First-principles data

Within PET-OMAD-S (machine-learned potential), Ba4S3O (Pm-3m) (remark: doubtful: the cell and its end members may not have kept one structure) is found to have an energy of mixing ΔE$_{mix}$ (reference states: BaS and BaO, both in space group Fm$\bar{3}$m) of 135.7 meV per atom.